[r2SCAN+rVV10] (0001) surface of β-Si3N4 terminated by NH2 (6.0 nm⁻²) and NH (6.0 nm⁻²), etch step (*N)SiF3 + HF(g) + MeOH(g) → *NH + CH3OH(g) + SiF4(g) (HF breaking the last Si-N back bond, with MeOH as the proton's relay; once the site has reacted with 2 HF; the site also has a dative bond), simulation box with 1.50 nm² in-plane area (remark: the reference surface relaxed to a lower form): zero-point contribution to the pre-reaction co-adsorption energy of the two molecules = 0.12 eV, ZPE(separated products) − ZPE(separated reactants) = 0.09 eV
[r2SCAN+rVV10] Ge(100)-(2×1) slab, one SH plus one H per dimer, every SH on the same row side, etch step (*Ge)2(*GeH)Ge(SH) + HF(g) + HF(g) → (*Ge)2GeF(SH) + *GeH2 + HF(g) (HF breaking the Ge-Ge dimer bond, with a second HF as the proton's relay), the site Ge atom begins bonded to S at 2.26 Å and to Ge at 2.45, 2.46, 2.50 Å, 1.28 nm² lateral cell: zero-point energy correction to the co-adsorption energy of the reactant pair before reaction = 0.13 eV, ΔE_ZPE for the reaction, from isolated reactants to isolated products = 0.01 eV
[r2SCAN+rVV10] hydroxylated m-ZrO2(-111) (2.3 terminal OH, 2.3 bridging OH, 2.3 H2O per nm²), etch step *Zr + *OH + HF(g) + NH3(g) → *Zr-F + H2O(g) + NH3(g) (HF turning OH into H2O, with NH3 as the proton's relay), simulation box with 1.33 nm² in-plane area: zero-point contribution to the pre-reaction co-adsorption energy of the two molecules = 0.17 eV, ZPE(separated products) − ZPE(separated reactants) = -0.01 eV